DFT results

Q: What does B2GP-PLYP-D3(BJ)//ωB97X-D3(BJ) give for the gas-phase dissociative ionization e⁻ + InMe(NEt2) → In(NEt2) + CH3⁺ + 2 e⁻ (remark: not checked against measurements)?
A: The thermochemical threshold energy at 0 K is 10.41 eV.